DFT results

Crystal; Space group; System; Functional; Result
tetragonal ordered Ga0.5Al0.5Sb; No. 115; B_i, an ordered alloy; r2SCAN+rVV10; distance from the B atom to its nearest neighbour, Ga (charge -1) 2.04 Å
luzonite-type Ga0.75Al0.25As; -; B_As, an ordered alloy; r²SCAN; "distance from the B atom to its nearest neighbour, Ga (charge -1) 2.10 Å; displacement of the B atom from the lattice site (charge -1) 0.07 Å"